DFT results

| Crystal | Symmetry | Case | Functional | Remark | Voronoi spin population of the atom [electrons] |
|---|---|---|---|---|---|
| 3C-CSi | #216 | Ag<sub>Si</sub>, 3C polytype, charge -2, spin 1/2, about C3v symmetry, nucleus: Si with 4 C at 1.82 to 1.90 Å, 4.97 Å from the atom with the most spin, mean of 3 alike | DD-PBE0 on HSE06 geometries | - | 0.014 |
| monoclinic HfO<sub>2</sub> | #14 | La<sub>Hf</sub>-Y<sub>Hf</sub> complex, charge -1, spin 1/2, about C1 symmetry, nucleus: Hf with 7 O at 2.03 to 2.30 Å, 4.0 Å from the atom with the most spin | r²SCAN on HSE06 geometries | this charge is never the stable one | 0.005 |